Simulation summary

| Formula | Space group | System | Method | Remark | Result |
|---|---|---|---|---|---|
| an O vacancy with added H near the interface of amorphous HfO2 on amorphous SiO2 (model 2) | - | 1.0 Å into the amorphous HfO2 from interface 1 | r²SCAN | one site in one model; a lower structure may be missing; not checked against measurements | DFT reaction energy of passivation against H2 molecules, E_F at mid-gap in amorphous HfO2 (negative values exothermic) -0.81 eV |
| wurtzite GaN | P6_3mc, no. 186 | Mn–B defect pair (Mn(Ga)–B(Ga)), charge 0, C1 symmetry, local vibrational mode: the 3rd highest of 9 | HSE06 at r2SCAN's lattice | may lie within the host's longitudinal optical band | vibrational frequency in the harmonic approximation 765 cm⁻¹ |
| OH-terminated amorphous SiO2 (4.1 OH nm⁻²) | - | band of the antisymmetric deformation of CH3 bonded to C (mixed with the scissor of CH2 bonded to two C; 2 modes per cell) at the reacting site after the step O-H* + O-Si(nPr)Cl2* → (O)2Si(nPr)Cl* + HCl (earlier: Si(nPr)Cl3 binds at O-H and loses Cl as HCl), 1.5 nm² per periodic cell | PBEsol | such values missed their lab check in r2SCAN+rVV10; one small patch, and a learned potential made the glass; the product may have lower forms | intensity-weighted average harmonic wavenumber 1424 cm⁻¹ |
| amorphous In-Ga oxide (In:Ga = 2:1) | - | In atom (bonded to 6 O; 3.84 Å from the defect) at interstitial H (charge -1; as a hydroxyl; nearest metals In at 2.6 Å, In at 2.8 Å, In at 2.8 Å, In at 2.8 Å and Ga at 2.8 Å) | r²SCAN | such values missed their lab check, which had only other elements; a learned potential made the glass; metals trap two of the electrons, and in HSE06 such forms are almost never as stable as charge +1; includes a lasting rearrangement of the glass | ¹¹⁵In NQCC (C_Q) -282 MHz; electric field gradient asymmetry parameter 0.62 |
| a-InZnO (In:Zn = 5:1) | - | In atom (bonded to 6 O; 2.80 Å from the defect) at interstitial H (charge -1; as a hydroxyl; nearest metals In at 2.6 Å, In at 2.8 Å, In at 2.8 Å, In at 2.8 Å and In at 2.8 Å) | HSE06 on r2SCAN geometries | such values missed their lab check, which had only other elements; a learned potential made the glass; it may ionize in a larger cell; metals trap two of the electrons, and in HSE06 such forms are almost never as stable as charge +1; includes a lasting rearrangement of the glass | ¹¹⁵In NQCC (C_Q) 241 MHz |
| germanium (space group Fd-3m) substitutionally doped with vanadium to 3.4×10²⁰ atoms/cm³ (0.781 atomic percent) | - | neutral dopants on a regular lattice, r2SCAN cell of the dopant-free crystal, SOC off, L valley used for the CBM | TASK on r2SCAN geometries | not checked against measurements | E_V − E_F 0.194 eV; distance of the Fermi level below the bottom of the conduction band 1.059 eV |
| a-Al2SiO5 | - | one Kr atom, static geometry at the minimum-energy site of one simulation cell, centre 2.55 Å from the closest atom of the guest-free glass, closest contact Kr···O = 2.78 Å | r2SCAN+rVV10 | a learned potential made the glass | maximum guest harmonic frequency in the frozen-host approximation 160 cm⁻¹; 2nd highest harmonic frequency of the guest (host atoms fixed) 90 cm⁻¹; guest harm. vib. freq. (3rd highest, glass fixed) 60 cm⁻¹ |
| N-terminated rock-salt TaN(111) / C54 TiSi2(001) junction | - | order: bottom to top, matched surface cells: 7:3, maximum strain: 0.3%, rotation of close-packed rows from the preceding crystal's: 18°, axis convention: a < b < c | PBEsol | the same calculation in r2SCAN missed its lab check; an idealized interface; a layer is distorted or partly rebuilt; counted to the lower form of the bare face | work of adhesion (WoA) at the bottom TaN/top TiSi2 interface 1.83 J m⁻² |
| gas-phase reaction GaMe2(SiCl3) → GaMe2 + SiCl3 | - | - | a collision-limit estimate on ωB97M-V//PBE0-D3(BJ) | not checked against measurements | upper-bound log10 k(p→∞) at 200 °C, with k in s⁻¹ -14.8; upper-bound log10 k(p→∞) at 300 °C, with k in s⁻¹ -8.9; upper-bound log10 k(p→∞) at 400 °C, with k in s⁻¹ -4.8 |
| Re_i in amorphous Ni55W45 | - | largest interstitial voids as initial sites, relaxed, arithmetic mean over sites | r²SCAN | this method missed its lab check; a learned potential made the glass; other atoms move most in some hops; single hops understate the barrier to diffusion | lowest hopping barrier (single jump) 2.62 eV |
| GaAs (F-43m) with Zr on 6.25% of the Ga sites (1.4×10²¹ cm⁻³) | - | periodic array of neutral dopants, at the undoped r2SCAN lattice | r²SCAN | not checked against measurements | theoretical E_g(strained) − E_g(unstrained) for the dopant-induced lattice strain alone -0.157 eV |
| reaction Ru(acac)3* → Ru(CH3C(O)CHC(CH2)O)(acac)2* + H* on Ru(0001) precovered with 5.0 CH3 per nm² | - | 1.59 nm² cell, acac: acetylacetonate | harmonic transition-state theory on optB88-vdW//rev-vdW-DF2 | the same calculation in rev-vdW-DF2 missed its lab check on clean surfaces' barriers; any barrier to entering the layer is left out; may be too fast, as any rise to the separated fragments isn't counted | log10 of the probability of reaction per impinging gas molecule at 300 °C, provided the layer does not block it 0.0 |
| bare Rh(111) | - | band of the umbrella of CH3 bonded to three Rh (one mode per cell) at the reacting site after the step InMe3 → InMe2* + Me*, 1.0 nm² cell | rev-vdW-DF2 | such values missed their lab check in r2SCAN+rVV10; the product may have lower forms | vibrational frequency in the harmonic approximation 1160 cm⁻¹ |
| a-Si2N2O | - | reaction Si-O + CH3OH → Si-OCH3 + H-O of one molecule with one Si-O bond, bond with the minimum transition-state energy among those sampled | rev-vdW-DF2 on r2SCAN+rVV10 geometries | barely checked against measurements; a learned potential made the glass; probably about 0.2 eV too low, to judge by coupled cluster on molecules; the attacked bond doesn't fully break | activation energy E_a from the lowest-energy pre-reaction state at the bond 0.56 eV |
| dimerized Si(100) (2×1) with a monolayer of F, one on each dimer atom | - | surface Si atom (bonded to F and 2 Si, and to F of the adsorbate; 1.5 Å below the adsorbate-free surface's top heavy atom) beside reacted ClF3 (split into Cl (on Si) and 3 × F (on Si)), adsorbed at a surface density of 0.85 × 10¹⁴ per cm² | r2SCAN ΔSCF on r2SCAN+rVV10 geometries | other products may be lower | Si 2p3/2 binding energy (referenced to the vacuum level of the adsorbate-free surface, calibrated to one measured line) 107.71 eV; E_B(Si 2p3/2) − E_B(substrate Si 2p3/2) 2.17 eV; initial-state part of BE(Si 2p3/2) − BE(substrate Si 2p3/2) 1.22 eV; final-state contribution to the Si 2p3/2 core-level shift relative to the substrate peak 0.95 eV |
| hydroxylated wurtzite ZnO(10-10), with 3.0 terminal OH, 3.0 bridging OH and 3.0 H2O per nm² | - | Si atom (in ClH2Si; bonded to 2 H and Cl, and to O of the surface) of the adsorbed product of the step O-H* + SiH2Cl2 → O-SiH2Cl* + HCl, coverage 0.75 per nm² | HSE06 ΔSCF on r2SCAN+rVV10 geometries | not checked against measurements; the product may have lower forms | Si 2p3/2 BE shift relative to gas-phase SiH2Cl2 (Si bonded to 2 H and 2 Cl) -2.25 eV |
| 4H-SiC | P6_3mc, no. 186 | vanadium-for-Si substitution neighboring an As-for-Si substitution, 4H polytype, charge 0, spin 1, on the hexagonal site of Si and the quasi-cubic site of Si, about Cs symmetry, nucleus: Si with 4 C at 1.85 to 1.90 Å, 3.02 Å from the atom with the most spin, mean of 2 alike | DD-PBE0 on HSE06 geometries | - | spin-up minus spin-down electron count in the atom's Voronoi cell 0.010 electrons |
| a-InZnO (In:Zn = 1:5) | - | O atom (bonded to 1 In and 3 Zn; to 1 In and 2 Zn without the defect; 2.95 Å from the defect) at an O vacancy holding two H (charge 0; as two H on metals; the missing O was bonded to 4 Zn; nearest metals Zn at 1.9 Å, Zn at 1.9 Å, Zn at 2.3 Å, Zn at 2.4 Å and Zn at 3.1 Å) | HSE06 on r2SCAN geometries | such values missed their lab check; a learned potential made the glass | ¹⁷O quadrupolar coupling constant C_Q 3.99 MHz |
| gas-phase dissociative ionization e⁻ + CrO2(NMe2)2 → CrO2(NMe2) + NMe2⁺ (rearranged) + 2 e⁻ | - | - | PBE0-D3(BJ)//ωB97X-D3(BJ) | not checked against measurements; the double hybrid and the other functionals disagree | 0 K thermochemical limit for the reaction 8.12 eV |
| fluorinated monoclinic HfO2(001), with 7.6 bridging F per nm², then modified (O replaced by 2 F: 5.7 per nm²) | - | recoil ejection of F from the surface, kick along the outward normal to the F atom, which has 3 F-Hf bonds to the surface and lies 2.37 Å below the highest atom, 1.06 nm² cell at 0 K | r²SCAN | not checked against measurements | vertical dissociation energy for removing a neutral fluorine atom at fixed geometry 7.38 eV |
| amorphous phase of In-Ga-Zn-O with 1:1:4 cation stoichiometry | - | O atom (bonded to 2 In and 2 Zn; 2.62 Å from the defect) at an O vacancy holding one H (charge -1; as H on metal; the missing O was bonded to 1 In and 2 Zn; nearest metals Zn at 1.6 Å, Zn at 1.8 Å, In at 1.8 Å, In at 2.8 Å and Zn at 2.8 Å) | r²SCAN | not checked against measurements; a learned potential made the glass; metals trap two of the electrons, and in HSE06 such forms are almost never as stable as charge +1; without the cell's charged background, about 0.2 eV higher per unit of positive charge; with the core hole its sign may differ | O 1s XPS binding energy shift (initial-state approximation) referenced to the mean of all O sites in the defect-free film 0.06 eV; defect-induced initial-state shift in the O 1s binding energy of the same atom -0.38 eV |
| oxygen vacancy near the a-ZrO2/a-Al2O3 interface | - | a-Al2O3 side, 4.1 Å from interface 1, site with 3 Al nearest neighbors, Fermi level at the valence band maximum of a-ZrO2, O2 molecule reference | HISS | one site in one model; includes a wider rearrangement of the stack; not converged with the cell's size; not checked against measurements | ΔE_f, charge state +1 2.27 eV; ΔE_f, charge state 0 7.28 eV |
| ordered Hf0.5Zr0.5O2 | P2_1, no. 4 | Re-for-Hf substitution (Re(Hf)), ordered alloy, chemical potentials referenced to the elemental phases | r2SCAN with HSE06 band edges | not checked against measurements | defect formation energy E^f for a mid-gap Fermi level 7.66 eV; favoured charge state with the Fermi energy at the middle of the band gap 1 e |
| c-BN | - | N vacancy (V(N)), net magnetization 1 μB (q = 0), 0 μB (q = -1) | DD-r2SCAN | - | generalized coordinate change ΔQ, charge states 0/-1 1.68 amu^½ Å; largest atom displacement on changing charge state, 0/-1 0.23 angstrom |
| slab model of the orthorhombic Pca21 ZrO2 (100) surface (free-standing, 6 cation layers) | - | polar axis c, 1×2 cell, bare, doped with 1 La for Zr and 1 F for O per 51 Å² cell, dopants in the middle layers | r2SCAN+rVV10 | not checked against measurements; the k-mesh can miss a band edge | IE (higher-E_vac face) 7.58 eV; lower of the two faces' vacuum levels minus the valence band edge energy 7.29 eV; EA (higher-vacuum-level surface) 3.76 eV; electron affinity χ at the face with the lower vacuum level 3.47 eV; theoretical bandgap energy (counting any surface states) 3.8 eV |
| the second intermediate in the aqueous oxidation of the Si-Si bond of Si(SiH3)(OH)2-SiH3 (a cluster model of silicon) by H2O2 | - | 2 further explicit waters, etchant at 1 mol/L, multistep oxidation; at this point: adduct | ωB97M-V/SMD//B3LYP-D4 | - | Si(central)–Si(leaving) Wiberg index 0.91; IAO partial charge of the central Si 1.06 e; IAO charge on the leaving Si 0.34 e |
| SiH3N(CH3)2(ads) → SiH2N(CH3)2(ads) + H(ads) on C54 TiSi2(111) (Si termination, C6H6 precoverage 1.7 nm⁻²) | - | slab cell with a surface area of 1.82 nm² | rev-vdW-DF2 | this method missed its lab check on clean surfaces' barriers; any barrier to entering the layer is left out | transition-state energy relative to the gas-phase reactant -1.01 eV |
| diffusion of the pair of substitutional Ru and a vacancy on Al sites in bulk CsCl-type IrAl | - | - | PBEsol | not checked against measurements | migration energy barrier 3.77 eV |
| a-InGaO (In:Ga = 1:2) | - | Ga atom (bonded to 5 O at 1.82 to 2.16 Å), undefected host, quenched structure no. 8 | LAK on r2SCAN geometries | such values missed their lab check; a learned potential made the glass | ⁷¹Ga quadrupole coupling constant (C_Q) -27.3 MHz |
| Zn4SeS3 | P-43m | Zr on Zn's site, an ordered alloy | DD-RSH-CAM | - | closest zirconium–sulfur distance, charge state +2 2.41 angstrom; Zr dopant offset from the lattice site at q = +2 0.05 angstrom; closest zirconium–sulfur distance, charge state +1 2.46 angstrom; Zr dopant offset from the lattice site at q = +1 0.10 angstrom; closest zirconium–sulfur distance, charge state 0 2.52 angstrom; Zr dopant offset from the lattice site at q = 0 0.09 angstrom |
| ScAl | Pm3̄m | Bi on the Al site, chemical potentials bounded by the elemental phases or spontaneous vacancy formation, competing compounds not considered | PBEsol on r2SCAN geometries | not checked against measurements | solution energy of Bi under Sc-rich conditions, relative to bulk Bi -0.04 eV; solution energy of Bi under Al-rich conditions, relative to bulk Bi 0.90 eV |
| zinc blende GaAs | F-43m, no. 216 | Cr-for-Ga substitution (Cr(Ga)), ground-state structure at each charge state q | HSE06 | a charge isn't stable at this strain | formation energy relative to the unstrained crystal at -2% biaxial strain in the (001) plane, most stable orientation, defect charge +1, Fermi energy at the valence band edge 78 meV; formation energy relative to the unstrained crystal at +2% biaxial strain in the (001) plane, most stable orientation, defect charge +1, Fermi energy at the valence band edge 107 meV |